DFT results

crystal & system & functional & remark & closest bonding distance of adsorbate Zr to surface Ta [angstrom] \\
\hline
ZrCl$_4$ on an otherwise clean Ta(110) surface & 0.81 intact molecules per nm² & rev-vdW-DF2 & partly dissociated, with a bond stretched by over 18% & 2.43 \\
ZrCl$_4$ on θ-TaN(0001), clean Ta-terminated slab & 1.12 intact molecules per nm² & rev-vdW-DF2 & partly dissociated, with a bond stretched by over 18%; the surface is metastable, as it has a lower form; at best metastable, as a reacted form is lower in r2SCAN+rVV10 & 2.74 \\